* sinoite (Si2N2O), H_i-O_N pair, charge state -1, total spin 1/2, approximate point group C1: r2SCAN on HSE06 geometries (remark: this charge is never the stable one) net spin magnetization summed over all H sites 0.08 electrons, net spin magnetization summed over all N sites 0.18 electrons, net spin magnetization summed over all O sites 0.22 electrons, net spin magnetization summed over all Si sites 0.51 electrons
* reaction Ti(CH3CH(CH3)O)2(NH)* → Ti(CH3CH(CH3)O)(NH)* + CH3CH(CH3)O* on N/Ti-terminated TiN(100): optB88-vdW//rev-vdW-DF2 (remark: this method puts whole depositions too far uphill) reaction energy with each species adsorbed separately 1.13 eV
* Si3≡C• dangling bond near the SiO2/4H-SiC(11-20) interface, 0.9 Å deep in the 4H-SiC, measured from interface 2: TASK (remark: one site in one model; shallow levels aren't counted) thermodynamically stable charge state with EF at the 4H-SiC valence band maximum 0.00 e, most stable charge state when EF lies at the CBM of 4H-SiC -1 e
* Co (space group Fm-3m), C migration by the interstitial mechanism, ferromagnetic, under 1 bar each of CH4 and H2, as if the solution stayed dilute and no compound formed: RPBE + harmonic transition-state theory (remark: this method missed its lab check on diffusivities; beyond the dilute limit, so only a formal value) base-10 logarithm of the permeability in atoms per meter per second at 800 °C 13.0
* gaseous AlMe2(SiCl3), name: dimethyl(trichlorosilyl)aluminium: ωB97X-D3(BJ) Al–C distance (center to ligand) 1.943 angstrom, d(Al–Si) 2.443 angstrom, C–Al–C angle 128 °, minimum bond angle θ(C–Al–Si) 116 °, maximum C–Al–Si valence angle 117 °
* Ge-Si bond oxidation in SiGe (modeled as a Ge(GeH3)(SiH3)(OH)-SiH3 cluster) by peracetic acid (PAA) in aqueous solution, stepwise oxidative pathway, 1 M etchant, 3 added explicit waters: ωB97M-V/SMD//B3LYP-D4 (remark: this method missed its lab check) electronic energy of the exit-channel complex relative to the separated-reactant asymptote -498.7 kJ mol⁻¹
* Si-terminated hexagonal MoSi2(10-11) with an adsorbed layer of NH, in-plane cell area 1.07 nm²: r2SCAN+rVV10//rev-vdW-DF2 (remark: not checked against measurements; the surface itself rearranges) mean formation energy per adsorbate at 13.1 per nm², against NH3(g) and H2(g) -0.50 eV, mean formation energy per adsorbate at 15.9 per nm², against NH3(g) and H2(g) -0.43 eV
* amorphous InGaZnO4 of low density (5.53 g/cm³), In atom (neighbours O at 2.03, 2.08, 2.18 and 2.23 Å; H at 1.94 Å; nearest metal In at 3.06 Å; 1.94 Å from the defect) at an O vacancy holding one H (charge +1; as H on metal; the missing O was bonded to 4 In; nearest metals In at 2.2 Å, In at 2.3 Å, In at 2.5 Å, In at 2.5 Å and Ga at 3.5 Å): LAK ΔSCF on r2SCAN geometries (remark: not checked against measurements; a learned potential made the glass; without the cell's charged background, about 0.2 eV higher per unit of positive charge) In 3d core-level binding energy shift relative to the In average in the defect-free film 0.47 eV